First-principles data

When the reaction Ta-N + H2O → Ta-OH + H-N of one molecule with one Ta-N bond in glassy Ta3N5 (at one 1.93 Å bond picked for a low transition state and for a low product, with the attacked Ta bonded to 6 N, and the leaving N to 2 Ta at an angle of 145° to the bond) is calculated with PBE0-D3(BJ) on r2SCAN+rVV10 geometries (remark: a learned potential made the glass; the attacked bond doesn't fully break), the theoretical gap of the cell at Γ (at the transition state) is 3.09 eV and the theoretical gap of the cell at Γ (in the product) is 3.05 eV.

We ran PBE0-D3(BJ) on r2SCAN+rVV10 geometries on the reaction La-O + HF → La-F + H-O of one molecule with one La-O bond in glassy LaAlO3 (at one 2.59 Å bond picked as typical, with the attacked La bonded to 7 O, and the leaving O to 1 Al and 3 La at angles of 92°, 99° and 102° to the bond) (remark: a learned potential made the glass) and found that its theoretical gap of the cell at Γ (before the molecule comes) is 6.04 eV.

We ran PBE0-D3(BJ) on r2SCAN+rVV10 geometries on the reaction Si-O + H2O → Si-OH + H-O of one molecule with one Si-O bond in glassy SiO2 (at one 1.63 Å bond picked for a low transition state, with the attacked Si bonded to 4 O, and the leaving O to 2 Si at an angle of 117° to the bond) (remark: a learned potential made the glass; the attacked bond doesn't fully break) and found that its theoretical gap of the cell at Γ (at the transition state) is 8.02 eV and its theoretical gap of the cell at Γ (in the product) is 7.85 eV.

We ran r2SCAN+rVV10 on the reaction Si-O + NH3 → Si-NH2 + H-O of one molecule with one Si-O bond in Si30C10O55H30 model of organosilicate glass (SiCOH) with a methyl-to-silicon ratio of 1:3 (at one 1.63 Å bond picked for a low product, with the attacked Si bonded to 3 O and 1 C, and the leaving O to 2 Si at an angle of 151° to the bond) (remark: the glass is a bond-switching model) and found that its theoretical gap of the cell at Γ (before the molecule comes) is 6.20 eV, its theoretical gap of the cell at Γ (with the molecule beside it, before it reacts) is 4.98 eV, its theoretical gap of the cell at Γ (at the transition state) is 5.12 eV and its theoretical gap of the cell at Γ (in the product) is 5.32 eV.

When the reaction Si-O + H2O → Si-OH + H-O of one molecule with one Si-O bond in glassy Si2N2O (at one 1.64 Å bond picked as typical, with the attacked Si bonded to 1 O and 3 N, and the leaving O to 2 Si at an angle of 128° to the bond) is calculated with PBE0-D3(BJ) on r2SCAN+rVV10 geometries (remark: a learned potential made the glass), the theoretical gap of the cell at Γ (before the molecule comes) is 5.38 eV and the theoretical gap of the cell at Γ (with the molecule beside it, before it reacts) is 5.38 eV.

We ran PBE0-D3(BJ) on r2SCAN+rVV10 geometries on the reaction Si-N + H2S → Si-SH + H-N of one molecule with one Si-N bond in hydrogenated amorphous silicon carbonitride (a-SiCN:H, 39 at.% H, Si36N22C28H54 cell) (at one 1.71 Å bond picked for a low transition state, with the attacked Si bonded to 4 N, and the leaving N to 1 H and 2 Si at angles of 112° and 127° to the bond) (remark: the glass is a bond-switching model; the attacked bond doesn't fully break; a higher saddle may lie on the way; the product is barely a minimum) and found that its theoretical gap of the cell at Γ (at the transition state) is 5.18 eV.

When the reaction Si-N + H2 → Si-H + H-N of one molecule with one Si-N bond in amorphous Si28B24N54C8H10 cell representing SiBCN with 8 at.% H (at one 1.74 Å bond picked as typical, with the attacked Si bonded to 4 N, and the leaving N to 1 B and 2 Si at angles of 116° and 121° to the bond) is calculated with PBE0-D3(BJ) on r2SCAN+rVV10 geometries (remark: the glass is a bond-switching model; this glass's gap and easiest reactions may be those of defects), the theoretical gap of the cell at Γ (before the molecule comes) is 4.30 eV and the theoretical gap of the cell at Γ (with the molecule beside it, before it reacts) is 4.24 eV.

When the reaction Al-O + HBr → Al-Br + H-O of one molecule with one Al-O bond in amorphous Al2O3 (at one 1.77 Å bond picked for a low transition state, with the attacked Al bonded to 4 O, and the leaving O to 3 Al at angles of 91° and 138° to the bond) is calculated with r2SCAN+rVV10 (remark: a learned potential made the glass), the theoretical gap of the cell at Γ (before the molecule comes) is 4.31 eV.

We ran PBE0-D3(BJ) on r2SCAN+rVV10 geometries on the reaction Si-O + H2O → Si-OH + H-O of one molecule with one Si-O bond in glassy Zn2SiO4 (at one 1.66 Å bond picked as typical, with the attacked Si bonded to 4 O, and the leaving O to 2 Si and 1 Zn at angles of 120° and 121° to the bond) (remark: a learned potential made the glass; the highest of 2 saddles) and found that its theoretical gap of the cell at Γ (at the transition state) is 4.85 eV.

When the reaction Si-N + NH3 → Si-NH2 + H-N of one molecule with one Si-N bond in Si52N56H16 model of Si-rich a-SiN:H with 13% hydrogen content (at one 1.78 Å bond picked as typical, with the attacked Si bonded to 3 N and 1 Si, and the leaving N to 3 Si at angles of 116° and 122° to the bond) is calculated with PBE0-D3(BJ) on r2SCAN+rVV10 geometries (remark: the glass is a bond-switching model), the theoretical gap of the cell at Γ (before the molecule comes) is 4.08 eV and the theoretical gap of the cell at Γ (with the molecule beside it, before it reacts) is 4.07 eV.

We ran PBE0-D3(BJ) on r2SCAN+rVV10 geometries on the reaction P=O + HF → P(F)-OH of one molecule with one P=O bond in glassy phosphosilicate network of composition Si32P4O74 with 0.125 P atoms per Si (at one 1.46 Å bond picked for a low transition state, with the attacked P bonded to 4 O, and the double bond's O to 1 P) (remark: the glass is a bond-switching model; the highest of 2 saddles) and found that its theoretical gap of the cell at Γ (at the transition state) is 7.25 eV.

When the reaction Al-O + H2O → Al-OH + H-O of one molecule with one Al-O bond in amorphous HfAl2O5 (at one 1.77 Å bond picked as typical, with the attacked Al bonded to 4 O, and the leaving O to 2 Al and 1 Hf at angles of 113° and 142° to the bond) is calculated with r2SCAN+rVV10 (remark: a learned potential made the glass; the attacked bond doesn't fully break; a higher saddle may lie on the way), the theoretical gap of the cell at Γ (at the transition state) is 4.73 eV.

We ran r2SCAN+rVV10 on the reaction Si-O + HBr → Si-Br + H-O of one molecule with one Si-O bond in amorphous organosilicate dielectric (SiCOH) with a CH2 bridge fraction of 0.25 (model composition Si32C16O48H32) (at one 1.62 Å bond picked for a low product, with the attacked Si bonded to 4 O, and the leaving O to 2 Si at an angle of 131° to the bond) (remark: the glass is a bond-switching model) and found that its theoretical gap of the cell at Γ (before the molecule comes) is 5.43 eV, its theoretical gap of the cell at Γ (with the molecule beside it, before it reacts) is 5.47 eV and its theoretical gap of the cell at Γ (in the product) is 5.41 eV.

When the reaction Hf-N + H2O → Hf-OH + H-N of one molecule with one Hf-N bond in glassy Hf2Si2O5N2 (at one 2.01 Å bond picked for a low transition state, with the attacked Hf bonded to 3 O and 2 N, and the leaving N to 4 Hf at angles of 96°, 103° and 151° to the bond) is calculated with PBE0-D3(BJ) on r2SCAN+rVV10 geometries (remark: a learned potential made the glass; the attacked bond doesn't fully break), the theoretical gap of the cell at Γ (at the transition state) is 4.77 eV and the theoretical gap of the cell at Γ (in the product) is 4.85 eV.

We ran PBE0-D3(BJ) on r2SCAN+rVV10 geometries on the reaction Si-O + NH3 → Si-NH2 + H-O of one molecule with one Si-O bond in Si27C18O45H54 supercell representing low-k OSG (SiCOH) with 2 terminal methyls per 3 Si (at one 1.63 Å bond picked for a low product, with the attacked Si bonded to 3 O and 1 C, and the leaving O to 2 Si at an angle of 138° to the bond) (remark: the glass is a bond-switching model) and found that its theoretical gap of the cell at Γ (before the molecule comes) is 7.97 eV, its theoretical gap of the cell at Γ (with the molecule beside it, before it reacts) is 7.00 eV, its theoretical gap of the cell at Γ (at the transition state) is 6.76 eV and its theoretical gap of the cell at Γ (in the product) is 7.28 eV.

We ran PBE0-D3(BJ) on r2SCAN+rVV10 geometries on the reaction Al-O + HF → Al-F + H-O of one molecule with one Al-O bond in glassy Al2SiO5 (at one 1.72 Å bond picked for a low transition state, with the attacked Al bonded to 4 O, and the leaving O to 1 Si and 1 Al at an angle of 156° to the bond) (remark: a learned potential made the glass) and found that its theoretical gap of the cell at Γ (before the molecule comes) is 6.47 eV.

When the reaction Si-N + H2O → Si-OH + H-N of one molecule with one Si-N bond in amorphous Si40O40N18C10H14 cell representing SiOCN with 11 at.% H (at one 1.72 Å bond picked as typical, with the attacked Si bonded to 2 O and 2 N, and the leaving N to 3 Si at angles of 122° and 127° to the bond) is calculated with PBE0-D3(BJ) on r2SCAN+rVV10 geometries (remark: the glass is a bond-switching model), the theoretical gap of the cell at Γ (before the molecule comes) is 6.04 eV and the theoretical gap of the cell at Γ (with the molecule beside it, before it reacts) is 6.05 eV.

We ran PBE0-D3(BJ) on r2SCAN+rVV10 geometries on the reaction Si-Si + H2 → Si-H + H-Si of one molecule with one Si-Si bond in hydrogenated amorphous silicon carbide (a-SiC:H, 42 at.% H, Si40C44H60 cell) (at one 2.28 Å bond picked as typical, with the attacked Si bonded to 2 C and 2 Si, and the leaving Si to 3 C and 1 Si at angles of 103°, 112° and 117° to the bond) (remark: the glass is a bond-switching model; leaves out any barrier to the bond's final parting) and found that its theoretical gap of the cell at Γ (at the transition state) is 3.76 eV.

We ran PBE0-D3(BJ) on r2SCAN+rVV10 geometries on the reaction Al-N + H2 → Al-H + H-N of one molecule with one Al-N bond in amorphous AlN (at one 1.97 Å bond picked as typical, with the attacked Al bonded to 4 N, and the leaving N to 4 Al at angles of 89°, 107° and 112° to the bond) (remark: a learned potential made the glass) and found that its theoretical gap of the cell at Γ (before the molecule comes) is 4.14 eV, its theoretical gap of the cell at Γ (with the molecule beside it, before it reacts) is 4.21 eV and its theoretical gap of the cell at Γ (in the product) is 4.24 eV.

We ran PBE0-D3(BJ) on r2SCAN+rVV10 geometries on the reaction Si-H + HF → Si-F + H2 of one molecule with one Si-H bond in Si44N62H26 model of a-SiN:H with 20% hydrogen content (at one 1.48 Å bond picked for a low transition state, with the attacked Si bonded to H at 1.48, N at 1.71, N at 1.76 and N at 1.79 Å, and the leaving H to 1 Si) (remark: the glass is a bond-switching model) and found that its theoretical gap of the cell at Γ (before the molecule comes) is 5.73 eV, its theoretical gap of the cell at Γ (with the molecule beside it, before it reacts) is 5.93 eV and its theoretical gap of the cell at Γ (in the product) is 5.72 eV.

When the reaction Hf-O + NH3 → Hf-NH2 + H-O of one molecule with one Hf-O bond in glassy HfSiO4 (at one 2.07 Å bond picked as typical, with the attacked Hf bonded to 6 O, and the leaving O to 1 Si and 2 Hf at angles of 100° and 141° to the bond) is calculated with PBE0-D3(BJ) on r2SCAN+rVV10 geometries (remark: a learned potential made the glass; the attacked bond doesn't fully break), the theoretical gap of the cell at Γ (at the transition state) is 5.06 eV and the theoretical gap of the cell at Γ (in the product) is 6.27 eV.

We ran r2SCAN+rVV10 on the reaction Si-O + HF → Si-F + H-O of one molecule with one Si-O bond in a-SiOₓ (x = 1.75, Si40O70 model) (at one 1.62 Å bond picked as typical, with the attacked Si bonded to 4 O, and the leaving O to 2 Si at an angle of 135° to the bond) (remark: the glass is a bond-switching model; the attacked bond doesn't fully break) and found that its theoretical gap of the cell at Γ (in the product) is 5.03 eV.

We ran PBE0-D3(BJ) on r2SCAN+rVV10 geometries on the reaction Ga-O + HF → Ga-F + H-O of one molecule with one Ga-O bond in glassy InGaZnO4 (at one 1.9 Å bond picked as typical, with the attacked Ga bonded to 5 O, and the leaving O to 1 Ga and 3 In at angles of 95°, 97° and 134° to the bond) (remark: a learned potential made the glass) and found that its theoretical gap of the cell at Γ (before the molecule comes) is 3.34 eV.

When the reaction Si-Si + NH3 → Si-NH2 + H-Si of one molecule with one Si-Si bond in a-SiOₓ (x = 1.5, Si44O66 model) (at one 2.42 Å bond picked for a low transition state, with the attacked Si bonded to 2 O and 2 Si, and the leaving Si to 2 O and 2 Si at angles of 102°, 111° and 117° to the bond) is calculated with PBE0-D3(BJ) on r2SCAN+rVV10 geometries (remark: the glass is a bond-switching model), the theoretical gap of the cell at Γ (before the molecule comes) is 4.65 eV, the theoretical gap of the cell at Γ (with the molecule beside it, before it reacts) is 4.00 eV, the theoretical gap of the cell at Γ (at the transition state) is 3.34 eV and the theoretical gap of the cell at Γ (in the product) is 4.90 eV.